DFT results

HSE06 on r2SCAN+rVV10 geometries gives GaN:Er (8.33 cat%), layered hexagonal structure with the layers fixed flat (stress-free, one quasi-random Ga44Er4N48 cell) (remark: not checked against measurements; 4f levels left out) a highest filled level relative to the wurtzite phase's (aligned at the anions) of 0.62 eV and a lowest empty level relative to the wurtzite phase's (aligned at the anions) of -0.04 eV.

HSE06 on r2SCAN+rVV10 geometries predicts that zirconium-doped, cation-deficient GaN, hexagonal BN-like polymorph with planarity enforced, 6.25% dopant and 2.08% compensating vacancies on cation sites (stress-free, one quasi-random Ga44Zr3N48 cell) (remark: not checked against measurements) has a highest filled level relative to the wurtzite phase's (aligned at the anions) of -0.42 eV and a lowest empty level relative to the wurtzite phase's (aligned at the anions) of -0.04 eV.